Computed values

Within r²SCAN, ZrTiCu (space group P4/mmm) is found to have a Zr-site V$_{zz}$ of -2.73 ×10²¹ V/m², a η$_{Q}$(Zr) of 0.00, a size of the Zr NMR quadrupolar coupling C$_{Q}$ of 11.6 MHz, a highest Zr NQR frequency of 3.48 MHz, a Ti-site V$_{zz}$ of 0.29 ×10²¹ V/m² and a η$_{Q}$(Ti) of 0.00.
Within r²SCAN, Pd5In2Ga (space group Pbam) is found to have an In-site V$_{zz}$ of 4.08 ×10²¹ V/m², a η$_{Q}$(In) of 0.37, a size of the In NMR quadrupolar coupling C$_{Q}$ of 76.2 MHz, a highest In NQR frequency of 12.6 MHz, a Ga-site V$_{zz}$ of 6.07 ×10²¹ V/m² and a η$_{Q}$(Ga) of 0.35.
Within r2SCAN+rVV10, NpGe$_{2}$F$_{8}$ (space group C2/m) is found to have a Ge-site V$_{zz}$ of -17.9 ×10²¹ V/m², a η$_{Q}$(Ge) of 0.34, a size of the Ge NMR quadrupolar coupling C$_{Q}$ of 84.9 MHz and a highest Ge NQR frequency of 14.0 MHz.
YAu6Zn6 (space group Immm) was studied in r²SCAN, where its Y-site V$_{zz}$ equals -1.42 ×10²¹ V/m² and its η$_{Q}$(Y) equals 0.39.
Within r²SCAN, Y$_{3}$Ir$_{2}$Zn (space group P4/mmm) is found to have a Zn-site V$_{zz}$ of 3.03 ×10²¹ V/m², a η$_{Q}$(Zn) of 0.00, a size of the Zn NMR quadrupolar coupling C$_{Q}$ of 8.93 MHz and a highest Zn NQR frequency of 2.68 MHz.
Within r2SCAN+rVV10, C$_{7}$H$_{8}$BiBr$_{3}$Te (space group P2$_{1}$/c) is found to have a Bi-site V$_{zz}$ of -22.8 ×10²¹ V/m², a η$_{Q}$(Bi) of 0.83, a size of the Bi NMR quadrupolar coupling C$_{Q}$ of 232 MHz, a highest Bi NQR frequency of 36.4 MHz, a Te-site V$_{zz}$ of -42.7 ×10²¹ V/m² and a η$_{Q}$(Te) of 0.92.
RbNaAuAs (space group P2$_{1}$/m) was studied in r2SCAN+rVV10, where its Rb-site V$_{zz}$ equals -3.75 ×10²¹ V/m², its η$_{Q}$(Rb) equals 0.85, its size of the Rb NMR quadrupolar coupling C$_{Q}$ equals 12.1 MHz, its highest Rb NQR frequency equals 6.74 MHz, its Na-site V$_{zz}$ equals 0.56 ×10²¹ V/m² and its η$_{Q}$(Na) equals 0.35.
LaBi$_{3}$Ni$_{4}$O$_{12}$ (space group P1) was studied in r2SCAN+U, where its La-site V$_{zz}$ equals 10.1 ×10²¹ V/m², its η$_{Q}$(La) equals 0.96, its size of the La NMR quadrupolar coupling C$_{Q}$ equals 50.4 MHz and its highest La NQR frequency equals 9.73 MHz.
Within r²SCAN, Sc$_{2}$MnInC (space group P4/mmm) is found to have a Sc-site V$_{zz}$ of -8.52 ×10²¹ V/m², a η$_{Q}$(Sc) of 0.10, a size of the Sc NMR quadrupolar coupling C$_{Q}$ of 45.3 MHz, a highest Sc NQR frequency of 9.70 MHz, a Mn-site V$_{zz}$ of -11.4 ×10²¹ V/m² and a η$_{Q}$(Mn) of 0.00.
NaSb$_{2}$F$_{7}$·H$_{2}$O (space group P2$_{1}$/c) was studied in r²SCAN, where its Na-site V$_{zz}$ equals 0.53 ×10²¹ V/m², its η$_{Q}$(Na) equals 0.97, its size of the Na NMR quadrupolar coupling C$_{Q}$ equals 1.32 MHz, its highest Na NQR frequency equals 0.757 MHz, its O-site V$_{zz}$ equals -12.0 ×10²¹ V/m² and its η$_{Q}$(O) equals 0.92.
Within r²SCAN, Ag2TaNbO6 (space group P21212) is found to have a Ta-site V$_{zz}$ of 5.04 ×10²¹ V/m², a η$_{Q}$(Ta) of 0.69, a size of the Ta NMR quadrupolar coupling C$_{Q}$ of 386 MHz, a highest Ta NQR frequency of 78.6 MHz, a Nb-site V$_{zz}$ of 1.86 ×10²¹ V/m² and a η$_{Q}$(Nb) of 0.87.
Within r²SCAN, Hf$_{2}$Co$_{2}$Zn$_{3}$ (space group C2/m) is found to have a Hf-site V$_{zz}$ of 16.1 ×10²¹ V/m², a η$_{Q}$(Hf) of 0.11, a size of the Hf NMR quadrupolar coupling C$_{Q}$ of 1312 MHz, a highest Hf NQR frequency of 281 MHz, a Co-site V$_{zz}$ of 2.83 ×10²¹ V/m² and a η$_{Q}$(Co) of 0.12.